Calculated properties

HISS+SOC run on CdAtCl (space group C2, #5) (remark: doubtful: it includes the strain energy of another functional's geometry) finished: ΔE_mix vs. I-42d CdAt2 and I-42d CdCl2 = 12.89 meV atom⁻¹